Calculated properties

amorphous InGaZnO4, 12 O atoms (those within 4 Å of the defect) at interstitial H (charge -1; as H on metal; nearest metals Zn at 1.7 Å, In at 1.9 Å, Zn at 2.4 Å, In at 3.1 Å and Ga at 3.5 Å); r²SCAN (remark: not checked against measurements; a learned potential made the glass; usually not the lowest form at this charge; without the cell's charged background, about 0.2 eV higher per unit of positive charge); mean initial-state O 1s binding-energy shift (relative to the same atoms without the defect) -0.23 eV